Calculated properties

| crystal | symmetry | method | remark | result |
|---|---|---|---|---|
| tetragonal Cu2AlBSe4 | I-4, tetragonal | DFT-r2SCAN | - | electron density-of-states effective mass 0.18 m_0; Nc at 300 K 1.9e+18 cm^-3; energy difference between the first and second conduction bands 0.05 eV; mh* 0.88 m_0; m*_DOS,h 1.0 m_0; effective density of states for holes at T = 300 K 2.6e+19 cm^-3 |
| hexagonal HfPdCuAl | P-6m2, hexagonal | DFT-r2SCAN | - | imaginary dielectric function ε2 (interband only) at 3 eV 12; imaginary dielectric function ε2 (interband only) at 5 eV 9.4 |
| NaCeCl4 | P-1 | r2SCAN+U | - | hull distance 26 meV per atom; D_calc 3.10 g/cm³ |
| trigonal Sr6PdPt2 | P-31m, trigonal | DFT-r2SCAN | - | elastic constant C11 44.4 GPa; elastic constant C12 20.6 GPa; elastic constant C13 20.4 GPa; elastic constant C33 46.3 GPa; elastic constant C44 14.0 GPa; elastic constant C15 -1.4 GPa |
| AgSbF6 | P42/mcm | DFT-r2SCAN | - | energy spacing of the two uppermost valence bands 0.00 eV |
| trigonal C9H16O | P3_1, trigonal | r2SCAN+rVV10 | - | principal component of the electric field gradient at the oxygen site -16.0 ×10²¹ V/m²; EFG asymmetry (O) 0.90; magnitude of the O quadrupole coupling constant 9.91 MHz; highest O NQR frequency 2.67 MHz |
| tetragonal Ir5In2Sn5 | I4mm, tetragonal | DFT-r2SCAN | - | occupation n_5s per Sn atom 1.4; occupied Sn 5s band centre relative to EF -7.98 eV; occupation n_5p per Sn atom 2.5; occupied Sn 5p band centre relative to EF -3.97 eV |
| rhombohedral BaMgAg2 | R3m, rhombohedral | DFT-r2SCAN | - | average net Bader charge per Ba atom 1.16 e; average net Bader charge per Mg atom 1.05 e; average net Bader charge per Ag atom -1.11 e |
| orthorhombic BaSi6 | Cmcm, orthorhombic | DFT-r2SCAN | - | imaginary dielectric function ε2 (interband only) at 0.5 eV 31; imaginary dielectric function ε2 (interband only) at 0.75 eV 23; imaginary dielectric function ε2 (interband only) at 1 eV 13; imaginary dielectric function ε2 (interband only) at 1.25 eV 8.2; imaginary dielectric function ε2 (interband only) at 1.5 eV 8.6; imaginary dielectric function ε2 (interband only) at 2 eV 9.9 |
| tetragonal Zr2SiAsS2 | P-4m2, tetragonal | DFT-r2SCAN | - | elastic constant C11 190 GPa; elastic constant C12 109 GPa; elastic constant C13 81.3 GPa; elastic constant C33 208 GPa; elastic constant C44 57.7 GPa; elastic constant C66 90.7 GPa |
| tetragonal ScPd3In2 | P4/mmm, tetragonal | DFT-r2SCAN | - | Fermi-level DOS projected onto Sc 3d orbitals (per eV per Sc atom) 0.58; Fermi-level DOS projected onto Pd 4d orbitals (per eV per Pd atom) 0.22; Fermi-level DOS projected onto In 5s orbitals (per eV per In atom) 0.090; Fermi-level DOS projected onto In 5p orbitals (per eV per In atom) 0.36 |
| tetragonal Hf4NbN4 | I4/m, tetragonal | DFT-r2SCAN | metallic, and in good metals electrons carry most of the heat | bulk-to-shear modulus ratio 1.67; vl 6.00 km/s; speed of sound (transverse waves) 3.46 km/s; average sound velocity 3.85 km/s; Debye temperature θD 492 K; minimum lattice thermal conductivity 1.3 W/(m·K) |